First-principles data

PW6B95-D3(BJ)//ωB97X-D3(BJ) predicts that the gas-phase insertion WH2Cp2 + SiCl2 → WH(SiHCl2)Cp2 (remark: the same calculation in ωB97M-V missed its lab check on transition metals' reaction enthalpies) has a reaction enthalpy ΔH_r (298 K) of -214.5 kJ/mol.
PBE0-D3(BJ) predicts that the gas-phase reaction SiH3(NiPr2) → SiH(NiPr2) + H2 has a ΔrH(298 K) of 154.2 kJ/mol and an entropy change of the reaction at 298 K and 1 bar of 105 J/(mol K).
r2SCAN+rVV10//PBE0-D3(BJ) predicts that the gas-phase reaction MoHCp(CO)3 → MoH(CO)3 + Cp (remark: not checked against measurements) has a heat of reaction, ΔH, at 298 K of 472.8 kJ/mol.
PBE0-D3(BJ)//ωB97X-D3(BJ) gives the gas-phase abstraction WH2Cp2 + CH3 → WHCp2 + CH4 (remark: the same calculation in ωB97M-V missed its lab check on transition metals' reaction enthalpies; strong spin-orbit coupling is left out) a reaction enthalpy ΔH_r (298 K) of -130.1 kJ/mol.
r2SCAN-D4//PBE0-D3(BJ) gives the gas-phase reaction Zr(NMe2)4 + NH3 → Zr(NH2)(NMe2)3 + HNMe2 (remark: not checked against measurements) a ΔrH(298 K) of 8.5 kJ/mol.
r2SCAN+rVV10//PBE0-D3(BJ) predicts that the gas-phase reaction Ru(acac)3 → Ru(acac)2(CH3) + CH3C(O)CHCO (acac: acetylacetonate) (remark: not checked against measurements) has a heat of reaction, ΔH, at 298 K of 244.8 kJ/mol.
r2SCAN-D4//PBE0-D3(BJ) gives the gas-phase reaction Mo(NtBu)2H(NMe2) → Mo(NtBu)2 + HNMe2 (remark: not checked against measurements; a ground state's spin is unsure) a ΔrH(298 K) of 278.3 kJ/mol.
PBE0-D3(BJ) gives the gas-phase reaction Al(C2H5)2Cl → Al(C2H5) + CH3CH2Cl (remark: not checked against measurements) a heat of reaction, ΔH, at 298 K of 324.8 kJ/mol and a Δ_rS(298 K, 1 bar) of 161 J/(mol K).